DFT results

BaPtGaPbGe [Aem2]
functional: optB88-vdW
mean density of states in a window of roughly ±0.4 eV centred on E_F: 0.414 states/eV per atom

indium selenide In₅Se₈ [I4̄m2, tetragonal]
functional: GGA-PBEsol
remark: doubtful: the cells may differ in a second way, such as a distortion that only some of them made, so their differences needn't come from the stated change
mean density of states in a window of roughly ±0.4 eV centred on E_F: 0.569 states/eV per atom